Formula; System; Theory; Remark; Mean Bader charge (added Cl bonded to 2 Sn) [e]; Mean Cl-Sn bond length (added Cl bonded to 2 Sn) [Å]
initially bare (110) surface of rutile SnO2 after exchanging 2.3 oxygen atoms per square nanometer for 2 chlorine atoms apiece; 1.29 nm² cell; r²SCAN+rVV10; sensitive to the slab's thickness; -0.55; 2.491